diffusion of the pair of substitutional B and a vacancy on Si sites along the (101) twin boundary in C54 TiSi2, with a the shortest axis and c the longest
functional: RPBE
remark: not checked against measurements
E_segr vs the same defect in bulk TiSi₂ (<0 = bound): -1.36 eV